Calculated properties

Calculations on Ag2GaAlTe4 in I-4 with r2SCAN and r2SCAN+rVV10 yield an ε_∞ of 8.68, a phonon contribution to the static permittivity of 1.97, an optical index n of 2.95, a linear birefringence of 0.005, a reflectivity below the band gap of 0.243 and an electronic polarizability α_e of 41.5 Å³ per formula unit.